TmNiC2 (space group Amm2), (111) surface; RPBE; adsorption energy of H by RPBE: -1.21 eV
tetragonal Fe15Co12Cu2Ga3(001) (space group P4/mmm), slab: large; RPBE; adsorption energy of H by RPBE: -0.32 eV; adsorption energy of N by RPBE: -1.05 eV; adsorption energy of H less that of N by RPBE: 0.73 eV
CoNiGe2 (space group Pmn21), (101) surface; RPBE; adsorption energy of H by RPBE: -0.17 eV
rhombohedral ordered CoSb2.25As0.75(10-11) (space group R-3); RPBE; adsorption energy of H by RPBE: 0.09 eV
HfTi4N5 (space group I4/m), (310) surface, slab: large; RPBE; adsorption energy of H by RPBE: -0.14 eV
tetragonal CaNi2Si2(103) (space group I4/mmm); RPBE; adsorption energy of H by RPBE: -0.18 eV; adsorption energy of N by RPBE: -0.22 eV; adsorption energy of H less that of N by RPBE: 0.04 eV
CaPdAs (space group Pnma), (101) surface; RPBE; adsorption energy of H by RPBE: -0.06 eV
monoclinic Ni5Pt3(001) (space group P2/m), slab: large; RPBE; adsorption energy of H by RPBE: -0.35 eV; adsorption energy of O by RPBE: 0.92 eV; adsorption energy of H less that of O by RPBE: -1.27 eV
orthorhombic Mn2Ni2Sn3(001) (space group Pnma), slab: large; RPBE; adsorption energy of H by RPBE: -0.41 eV; adsorption energy of S by RPBE: -1.16 eV; adsorption energy of H less that of S by RPBE: 0.75 eV
Ni(111); RPBE; adsorption energy of H by RPBE: -0.38 eV; adsorption energy of S by RPBE: -1.60 eV; adsorption energy of H less that of S by RPBE: 1.22 eV
cubic Hf3As3Te(100) (space group I-43m); RPBE; adsorption energy of H by RPBE: 0.30 eV; adsorption energy of OH by RPBE: -0.77 eV; adsorption energy of H less that of OH by RPBE: 1.07 eV
orthorhombic Ge9Sb2(001) (space group Pmma); RPBE; adsorption energy of H by RPBE: -0.20 eV; adsorption energy of OH by RPBE: -0.24 eV; adsorption energy of H less that of OH by RPBE: 0.03 eV
orthorhombic Li2NiZnSb2(100) (space group Pna21); RPBE; adsorption energy of H by RPBE: -0.06 eV
orthorhombic Ir4SnSb3(001) (space group Pmmn), slab: large; RPBE; adsorption energy of H by RPBE: -0.36 eV; adsorption energy of S by RPBE: -0.24 eV; adsorption energy of H less that of S by RPBE: -0.12 eV
tetragonal ZrNi3P3 (space group I4/mmm); RPBE; adsorption energy of H by RPBE: 0.13 eV
orthorhombic Ir5PtBeZnAl4(010) (space group Imm2); RPBE; adsorption energy of H by RPBE: -0.57 eV; adsorption energy of OH by RPBE: -0.42 eV; adsorption energy of H less that of OH by RPBE: -0.15 eV